formula & symmetry & system & theory & result \\
\hline
CdB$_{2}$PbO$_{6}$ & #148 & +1.2% biaxial strain in the (10-10) plane & r2SCAN & energy relative to the unstrained cell 1.991 meV/atom; mean in-plane stress, positive in tension 2.324 GPa \\
Na$_{3}$H$_{2}$At & #139 & -1% biaxial strain in the (001) plane & PET-MAD-S 1.6+D3(BJ) (machine-learned potential) & energy relative to the unstrained cell 0.650 meV/atom; mean in-plane stress, positive in tension -0.525 GPa \\
strontium orthogermanate & #139 & +0.5% biaxial strain in the (001) plane & PET-MAD-S 1.6 (machine-learned potential) & energy relative to the unstrained cell 0.433 meV/atom; mean in-plane stress, positive in tension 1.054 GPa \\
LaAgOSe & #129 & -1% uniaxial strain along [001] & MACE-MPA-0 (machine-learned potential) & energy relative to the unstrained cell 0.351 meV/atom; uniaxial stress, positive in tension -0.564 GPa \\
VPt$_{3}$ & #221 & +2% uniaxial strain along [111], other dimensions held & MEAM (force field) & energy relative to the unstrained cell 6.991 meV/atom; uniaxial stress, positive in tension 7.498 GPa \\
ZrAl3-type Pd$_{3}$In & #139 & +2% biaxial strain in the (100) plane & PBEsol & energy relative to the unstrained cell 6.987 meV/atom; mean in-plane stress, positive in tension 3.343 GPa \\
YPdP & #194 & +2% biaxial strain in the (0001) plane & PBEsol & energy relative to the unstrained cell 11.80 meV/atom; mean in-plane stress, positive in tension 4.981 GPa \\
ZnHgSe$_{2}$ & #8 & +2% uniaxial strain along [001] & MACE-MPA-0 (machine-learned potential) & energy relative to the unstrained cell 1.597 meV/atom; uniaxial stress, positive in tension 0.955 GPa \\
MgCd2Zn2S5 & Imm2 & +1% biaxial strain in the (001) plane & PET-OMat-S (machine-learned potential) & energy relative to the unstrained cell 0.897 meV/atom; mean in-plane stress, positive in tension 0.621 GPa \\
Cd$_{4}$MgS$_{4}$Se & #160 & +2.4% biaxial strain in the (11-20) plane & PET-OMAD-S (machine-learned potential) & energy relative to the unstrained cell 7.638 meV/atom; mean in-plane stress, positive in tension 2.045 GPa \\
Bi$_{2}$Sb$_{2}$S$_{3}$Te$_{3}$ & #166 & +6.75% shear strain between [1-100] and [0001] & rVV10 & energy relative to the unstrained cell 11.16 meV/atom; shear stress 1.767 GPa \\
MgCd$_{4}$Te$_{5}$ & #160 & +0.75% uniaxial strain along [1-100] & LDA & energy relative to the unstrained cell 0.342 meV/atom; uniaxial stress, positive in tension 0.306 GPa \\